DFT results

a-In-Zn-O (cation ratio In:Zn = 1:2), Zn atom (bonded to 4 O; 2.46 Å from the defect) at interstitial H (charge +1; as a hydroxyl; nearest metals Zn at 2.5 Å, Zn at 2.5 Å, Zn at 2.7 Å, Zn at 2.7 Å and In at 2.8 Å) by r²SCAN (remark: such values missed their lab check; a learned potential made the glass) -> quadrupole coupling C_Q of ⁶⁷Zn 16.9 MHz, field-gradient asymmetry η 0.28
bare β-Si₃N₄ (0001) surface, C atom (bonded to H, 2 C and Zr) of intact adsorbed ZrCp(NMe2)3, adsorbed at an areal density of 0.67/nm² by PBEsol ΔSCF on r2SCAN+rVV10 geometries (remark: its lab check passed, but had no case like this; the surface is metastable, as it has a lower form; partly dissociated, with a bond stretched by over 18%) -> core-level C 1s binding energy (from the vacuum level of the adsorbate-free surface, calibrated to one measured line) 289.32 eV
aluminium nitride, Ge substituting for Al paired with Si substituting for Al, charge +1, spin 1/2, about Cs symmetry, nucleus: Si with 4 N at 1.72 to 1.80 Å, part of the defect, 3.22 Å from the atom with the most spin by HSE06 (remark: this charge is never the stable one; the isotropic part lacks core polarization) -> principal ²⁹Si hyperfine value (smallest in size) 2.27 MHz, principal ²⁹Si hyperfine value (middle in size) 2.50 MHz, principal ²⁹Si hyperfine value (largest in size) -7.29 MHz
4H-carborundum in P6₃mc, Al substituting for Si paired with B substituting for Si, energetically preferred configuration in each charge state by HSE06 (remark: the pair may not be bound; its two charges lie on unlike sites or axes; not checked against measurements) -> transition level above valence band (-1/-2) 1.02 eV, pressure coefficient of the transition level's height above the valence band (-1/-2) -15 meV/GPa, pressure coefficient of the transition level's depth below the conduction band (-1/-2) 17 meV/GPa
titanium monosilicide in Pnma, H interstitial paired with a Ti-site vacancy by PBEsol (remark: not checked against measurements) -> formation energy relative to that of H's most stable site (extreme Ti-rich limit, where a native defect costs no energy) 4.15 eV, formation energy relative to that of H's most stable site (extreme Si-rich limit, where a native defect costs no energy) 0.47 eV, formation energy relative to that of H's most stable site (chemical potentials midway between their two extremes) 2.14 eV
bilayer of GaSe-type Ga2SSe (Se-Ga-Ga-S from the bottom) on PtSe2 in AbC BaaB stacking, stacking order: bottom → top, anions: uppercase, in-plane lattices: strained to match by HSE06 on r2SCAN+rVV10 geometries (remark: not checked against measurements) -> valence band maximum relative to the vacuum above (at 0.21 of the way from Γ to K) -6.099 eV, share of the valence band maximum on layer 1 from the bottom 58 %, share of the valence band maximum on layer 2 from the bottom 42 %, conduction band minimum relative to the vacuum above (at 0.44 of the way from Γ to M) -4.255 eV, share of the conduction band minimum on layer 1 from the bottom 96 %, share of the conduction band minimum on layer 2 from the bottom 4 %
step Ru(acac)3* → Ru(CH₃C(O)CHC(CH₂)O)(acac)2* + H* on the (0001) face of ruthenium precovered by 13.2 Al atoms per nm², 1.59 nm² cell, acac: acetylacetonate by rev-vdW-DF2 (remark: this method missed its lab check on clean surfaces' barriers; the surface itself rearranges; the search may have missed a lower arrangement of the layer) -> activation barrier from the adsorbed reactant 0.71 eV
monoclinic HfO2 in P21/c, Nb on Hf's site next to Sc on Hf's site, charge 0, atom: O with 1 Nb at 1.88 Å, 1 Sc at 2.16 Å and 1 Hf at 2.19 Å, 1.9 Å from the defect by HSE06 ΔSCF on r2SCAN geometries (remark: such values missed their lab check) -> core-level O 1s binding-energy shift (relative to the same site in the perfect crystal) 0.38 eV, core-level O 1s binding-energy shift (relative to the mean over O's sites in the perfect crystal) 0.12 eV
monoclinic (P21/c) Hf0.5Zr0.5O2 with Sc on 12.5% of the cation sites and Mo on 6.25% of the cation sites, stress-free, one quasi-random Hf13Zr13Sc4Mo2O64 cell by HSE06 on r2SCAN+rVV10 geometries (remark: not checked against measurements) -> highest filled level relative to the polar Pca21 phase's (aligned at the anions) 0.02 eV, lowest empty level relative to the polar Pca21 phase's (aligned at the anions) -0.04 eV
bare In0.5Ga0.5As(110), etch step *GaBr + HBr(g) → *GaBr-Br + H (on 1 As), where Br is shared with Ga (HBr splitting its H-Br bond; once the site has reacted with 1 HBr), 1.46 nm² cell by rev-vdW-DF2//r2SCAN+rVV10 (remark: not checked against measurements; a barrierless path may exist; a higher saddle may lie on the way; the alloy is an ordered stand-in; the molecule first splits at other atoms; the saddle covers only a later part of the step) -> activation barrier (from the start of the path) 0.78 eV, transition-state energy (relative to the separated reactants) -0.50 eV
polar Pca2₁ Hf₀.₅Zr₀.₅O₂ with cation-site fractions of 3.12% Y and 3.12% P, mechanically free, single Hf₁₅Zr₁₅YPO₆₄ SQS, monodomain, long axis as 1, polarization as 3, sign of P taken from the fluorite reference by LDA (remark: not checked against measurements) -> piezoelectric constant e33 -1.42 C/m², piezoelectric constant e31 -1.25 C/m², piezoelectric constant e32 -1.44 C/m², piezoelectric constant e15 -0.10 C/m², piezoelectric constant e24 0.75 C/m²
alpha-cristobalite SiO₂ (101) surface carrying 4.9 × 10¹⁴ single silanols/cm², band of the bend of OH bonded to Si (mixed with the Si-O stretch of OH bonded to Si; motion of the slab's own bonds; one mode per cell) at the reacting site before the step O-H* + Si(nPr)Cl3 → O-SiCl3* + C3H8, 1.6 nm² surface cell by r2SCAN+rVV10 -> share of the named motion in the band 61 %